{"formula": "gaseous YH(OMe)2", "case": "name: hydridodimethoxoyttrium", "xc": "PBE0-D3(BJ)//ωB97X-D3(BJ)", "remark": "not checked against measurements", "IE_v [eV]": 8.59, "adiabatic ionization energy (AIE) including structural rearrangement of the cation [eV]": 7.22, "vertical electron affinity EA_v [eV]": 0.38, "adiabatic electron affinity (AEA) [eV]": 0.61, "anion vertical detachment energy [eV]": 0.74}
{"formula": "diamond cubic Si", "sg": "Fd-3m", "case": "Ga on Si's site next to In on Si's site, in its lowest form at each charge", "xc": "DD-r2SCAN", "remark": "the pair may not be bound", "min eig(Pij), elastic dipole tensor, q = -2, EF − E_VBM = 0 (positive for expansion) [eV]": 8.2, "P2 (principal elastic dipole components ordered P1 ≤ P2 ≤ P3, positive = expansive), q = -2, EF = E_VBM [eV]": 8.8, "largest principal value of the elastic dipole tensor in charge state -2 with the Fermi level at the VBM (positive for lattice expansion) [eV]": 8.8}